First-principles data

- fcc Ir (space group No. 225), Ti_Ir: PBEsol (remark: this method missed its lab check) change in formation energy at a hydrostatic volume change of -1.5% 6 meV, change in formation energy at a hydrostatic volume change of +1.5% -11 meV, change in formation energy at -2% biaxial strain in the (111) plane 0 meV, change in formation energy at +2% biaxial strain in the (111) plane -34 meV, change in formation energy at -1% strain under uniaxial stress along [100] 0 meV, change in formation energy at +1% strain under uniaxial stress along [100] -5 meV
- Ti (space group No. 194), Cu_i diffusion: optB86b-vdW on r2SCAN geometries (remark: not checked against measurements; activation energies built on it missed their lab check) migration barrier (in all three dimensions) 0.27 eV